Computed values

Compound & System & Functional & Remark & Result \\
\hline
isolated Ru adatom on Cu(100) with 25% Zn in the top layer & - & r²SCAN+rVV10 & the added element's arrangement is assumed & energy change upon incorporation by exchange with a surface atom -0.899 eV \\
an N dangling bond (backed by two Ga and one Al) near the interface of SiO2 on the polar faces of Al0.25Ga0.75N & 1.1 Å into the Al0.25Ga0.75N from interface 2, the N face, (000-1), of Al0.25Ga0.75N against SiO2 & HSE & one site in one model; this method failed its lab check on Si and SiC & vertical trap level above E$_V$ of Al$_{0.25}$Ga$_{0.75}$N, charge state 0 → -1 2.60 eV; Franck-Condon relaxation energy in charge state -1 after the vertical transition from 0 0.85 eV; vertical trap level above E$_V$ of Al$_{0.25}$Ga$_{0.75}$N, charge state -1 → 0 0.96 eV; Franck-Condon relaxation energy in charge state 0 after the vertical transition from -1 0.78 eV; ΔQ = (Σ m$_i$ ΔR_i²)^½ between charge states 0 and -1 2.1 amu^½ Å \\
the gas-phase ion-pair formation e⁻ + SiHFClI → SiFClI⁺ + H⁻ + e⁻ & - & PBE0-D3(BJ)//ωB97X-D3(BJ) & not checked against measurements & thermochemical threshold at 0 K 10.98 eV \\
a-Ga-Zn-O (cation ratio Ga:Zn = 1:1) & Ga atom (bonded to 4 O; 3.51 Å from the defect) at an O vacancy holding two H (charge 0; as two H on metals; the missing O was bonded to 2 Ga and 1 Zn; nearest metals Ga at 1.8 Å, Zn at 1.9 Å, Ga at 2.2 Å, Zn at 3.2 Å and Ga at 3.2 Å) & r²SCAN & not checked against measurements; a learned potential made the glass; with the core hole its sign may differ & Ga 1s binding energy shift without final-state effects, relative to the Ga average in the defect-free film -0.21 eV; initial-state chemical shift of the Ga 1s XPS binding energy from the same atom's defect-free value -0.30 eV \\